Within r2SCAN, Rh substituting for Cu at an intrinsic stacking fault (ISF) on (111) in copper (Cu) in Fm-3m (remark: this method missed its lab check) is found to have a change in the fault energy per 1% of sites (estimated for a dilute random solution) of 0.7 mJ/m².
Si on Al's site at the intrinsic stacking fault on (111) in Al in Fm-3m was studied in r2SCAN (VASP) (remark: this method missed its lab check), where its change in the fault energy per 1% of sites (estimated for a dilute random solution) equals -2.8 mJ/m².
Ga on Rh's site at the coherent twin boundary on (111) in Rh in Fm-3m was studied in r2SCAN (remark: this method missed its lab check), where its change in the fault energy per 1% of sites (estimated for a dilute random solution) equals -4.4 mJ/m².
Sb replacing As at the coherent twin interface with (111) twin plane in gallium(III) arsenide (GaAs) in F-43m (rotation-type twin, total supercell charge 0) was studied in r2SCAN (VASP) (remark: not checked against measurements; no larger than its uncertainty), where its change in the fault energy per 1% of sites (of the As sites, estimated for a dilute random solution) equals 0.0 mJ/m².
Ag replacing Au at the coherent twin interface with (111) twin plane in gold (Au) in Fm-3m was studied in r2SCAN (VASP) (remark: this method missed its lab check; no larger than its uncertainty), where its change in the fault energy per 1% of sites (estimated for a dilute random solution) equals 0.0 mJ/m².
Se substituting for Ir at an intrinsic stacking fault (ISF) on (111) in iridium (Ir) in Fm-3m was studied in r2SCAN (remark: this method missed its lab check; a lower structure may be missing), where its change in the fault energy per 1% of sites (estimated for a dilute random solution) equals -32.8 mJ/m².
Be on Ru's site at the I2 stacking fault on (0001) in Ru in P63/mmc was studied in r2SCAN (remark: this method missed its lab check), where its change in the fault energy per 1% of sites (estimated for a dilute random solution) equals -14.4 mJ/m².
Zr on Ag's site at the intrinsic stacking fault on (111) in Ag in Fm-3m was studied in r2SCAN (VASP) (remark: this method missed its lab check), where its change in the fault energy per 1% of sites (estimated for a dilute random solution) equals 2.3 mJ/m².
Within r2SCAN (VASP), Pb on Ge's site at the coherent twin boundary on (111) in Ge in Fd-3m (charge 0) (remark: not checked against measurements; no larger than its uncertainty) is found to have a change in the fault energy per 1% of sites (estimated for a dilute random solution) of -0.2 mJ/m².
Within r2SCAN (VASP), Tl substituting for Ga at an intrinsic stacking fault (ISF) on (111) in gallium(III) phosphide (GaP) in F-43m (charge state 0) (remark: not checked against measurements; no larger than its uncertainty) is found to have a change in the fault energy per 1% of sites (of the Ga sites, estimated for a dilute random solution) of -0.2 mJ/m².
Bi replacing P at the coherent twin interface with (111) twin plane in indium(III) phosphide (InP) in F-43m (rotation-type twin, total supercell charge 0) was studied in r2SCAN (VASP) (remark: not checked against measurements; no larger than its uncertainty), where its change in the fault energy per 1% of sites (of the P sites, estimated for a dilute random solution) equals 0.1 mJ/m².
Within r2SCAN, Cu replacing Pt at the coherent twin interface with (111) twin plane in platinum (Pt) in Fm-3m (remark: this method missed its lab check) is found to have a change in the fault energy per 1% of sites (estimated for a dilute random solution) of -1.2 mJ/m².
Within r2SCAN, antimony on a hafnium site at an I2-type (0001) stacking fault in hafnium (Hf) in P63/mmc (remark: this method missed its lab check) is found to have a change in the fault energy per 1% of sites (estimated for a dilute random solution) of -31.6 mJ/m².
Silicon on a zirconium site at an I2-type (0001) stacking fault in zirconium (Zr) in P63/mmc was studied in r2SCAN (remark: this method missed its lab check), where its change in the fault energy per 1% of sites (estimated for a dilute random solution) equals -21.3 mJ/m².
Within r2SCAN (VASP), P substituting for As at an intrinsic stacking fault (ISF) on (111) in indium(III) arsenide (InAs) in F-43m (charge state 0) (remark: not checked against measurements; no larger than its uncertainty) is found to have a change in the fault energy per 1% of sites (of the As sites, estimated for a dilute random solution) of -0.1 mJ/m².
Te replacing Si at the coherent twin interface with (111) twin plane in silicon (Si) in Fd-3m (charge state 0) was studied in r2SCAN (VASP) (remark: not checked against measurements; no larger than its uncertainty), where its change in the fault energy per 1% of sites (estimated for a dilute random solution) equals 0.2 mJ/m².
Within r2SCAN, Ru on Re's site at the I2 stacking fault on (0001) in Re in P63/mmc (remark: this method missed its lab check) is found to have a change in the fault energy per 1% of sites (estimated for a dilute random solution) of 9.5 mJ/m².
Al on B's site at the coherent twin boundary on (111) in BAs in F-43m (a rotation twin, charge 0) was studied in r2SCAN (VASP) (remark: not checked against measurements; no larger than its uncertainty), where its change in the fault energy per 1% of sites (of the B sites, estimated for a dilute random solution) equals 0.1 mJ/m².
Within r2SCAN, silver on an osmium site at an I2-type (0001) stacking fault in osmium (Os) in P63/mmc (remark: this method missed its lab check; the reference site may not be converged) is found to have a change in the fault energy per 1% of sites (estimated for a dilute random solution) of -39.7 mJ/m².
Rhodium on a titanium site at an I2-type (0001) stacking fault in titanium (Ti) in P63/mmc was studied in r2SCAN (remark: this method missed its lab check; this method probably overstates the magnetism), where its change in the fault energy per 1% of sites (estimated for a dilute random solution) equals -16.0 mJ/m².